Ti4ZnCoN2 in Amm2, +2.4% biaxial strain in the (010) plane by DFT (PBEsol) -> largest Ti–ligand distance in the first coordination shell 2.134 Å, ε⊥ (normal to the (010) plane) -1.155 %
D0a Cu3Ti, uniaxial strain ∥ [100]: -1% by r2SCAN meta-GGA -> largest Ti–ligand distance in the first coordination shell 2.705 Å, mean lateral strain ε_lat 0.249 %
NiTiGe in Pnma, under biaxial strain of -0.75% in the (001) plane by r2SCAN meta-GGA -> largest Ti–ligand distance in the first coordination shell 2.977 Å, ε⊥ (normal to the (001) plane) 0.567 %